Calculations on Mg₄PdPtH₈ (Cmmm) with HSE06 (remark: doubtful: it includes the strain energy of another functional's geometry) yield a ΔHf of -0.3 eV atom⁻¹.

With SevenNet-0 (machine-learned potential), we obtain for Rh₄CuAl₅ (P4/mmm) an elastic stiffness constant C44 of 47.30 GPa, a Poisson's ratio νH in the Hill approximation of 0.403, a polycrystalline longitudinal sound velocity of 5.438 km/s, a transverse wave speed cT in a polycrystalline solid of 2.193 km/s and a ΘD (elastic) of 310.6 K.

Calculations on a (110)-oriented surface of half-Heusler lithium zinc arsenide (F4̄3m) (8.3 Å film) with rev-vdW-DF2 yield a calculated smallest direct gap of 0.791 eV. In the lab, bulk LiZnAs (F-43m) shows a band gap of 1.51 eV.

With PBEsol, we obtain for a (110)-oriented surface of Mg₂MnGaN₄ (Pmn2₁) (8.5 Å film) a net magnetization of 0.2 μB per atom.